Calculated properties

HSE06 gives a neutral vacant selenium site in In4HgSeTe2 in P2/m, no. 10 (32 atoms per supercell) a density of states N(E) averaged over approximately E_F ± 0.4 eV of 0.304 states/eV per atom. PBEsol predicts that a thin (100)-oriented layer of ScAu8Ag2 (roughly 14 angstroms thick, using the ordered phase's crystallographic axes, outermost silver atoms replaced by copper) has an E_vac − E_F of 4.72 eV. HSE06 gives the (11-20) face of BaCeN2 in P6_3/mmc, no. 194 (thickness t = 9.1 Å) an average nearest-neighbor distance ⟨d_NN⟩ of 2.361 Å, a distance between the top and bottom atomic planes of the slab of 8.695 Å and a closest atom–atom distance of 2.225 Å. HSE06 gives tungsten on the titanium site in Ti2NbTa2C5 in R-3m, no. 166 (substitution level 1/8) a density of states N(E) averaged over approximately E_F ± 0.4 eV of 0.254 states/eV per atom. vdW-DF3-opt2 predicts that the (10-10) surface of Ni3Cu5In4 in P-3m1 (11.1 Å film) has a density of states N(E) averaged over approximately E_F ± 0.2 eV of 0.500 states/eV per atom. PBEsol predicts that calcium metatantalate (CaTa2O6) in C2/m, no. 12 has a lowest optical phonon frequency at Γ (imaginary shown as negative) of 113.9 cm-1. PBEsol predicts that NiCuAl2 in Fm-3m has a lowest optical phonon frequency at Γ (imaginary shown as negative) of 142.0 cm-1. MACE-MPA-0 (machine-learned potential) gives TaV5Cr2 in I4/mmm, no. 139 a bulk modulus K of 213 GPa. r2SCAN gives silver on the magnesium site in Mg2Ti3AlS8 in R-3m, no. 166 (substitution level 1/4) a density of states N(E) averaged over approximately E_F ± 0.4 eV of 0.331 states/eV per atom, an electron spin polarization in an energy window around E_F of 87.66 %, a net spin magnetisation per cell of 4.999 Bohr magnetons and a largest single-site spin moment (m_max) of 0.785 Bohr magnetons. r2SCAN+SOC gives a neutral Al-on-Cu antisite (next to 3 Al, 1 Co, 3 Cu and 4 Hf) in Hf2CoCu3Al2 in P3m1 (32-atom cell) a density of states N(E) averaged over approximately E_F ± 0.4 eV of 0.397 states/eV per atom. MACE-MPA-0 (machine-learned potential) gives Au2PdSn in I-4m2, no. 119 a heat of formation of -0.21 eV/atom. HSEsol predicts that V2MoTe6 in C2/m, no. 12 has a density of states N(E) averaged over approximately E_F ± 0.2 eV of 0.223 states/eV per atom. r2SCAN predicts that a neutral Pd vacancy (site 2 of 3) in CaPd6Cu6 in C2/m (26-atom cell) has an average outward displacement of the defect's nearest neighbors of -0.033 Å and a largest displacement of a host atom of 0.092 Å. PBEsol predicts that the (110) surface of Sc3Rh2Al in P4/mmm (6.8 Å film) (remark: doubtful) has a density of states N(E) averaged over approximately E_F ± 0.2 eV of 0.740 states/eV per atom. PBEsol gives a thin (100)-oriented layer of PdNiP (roughly 14 angstroms thick, using the ordered phase's crystallographic axes, outermost nickel atoms replaced by manganese) a magnetic moment per atom of 0.25 μB per atom. r2SCAN gives La2Fe2CSi2 in C2/m, no. 12 an average volume per atom of 17.8 Å³ per atom.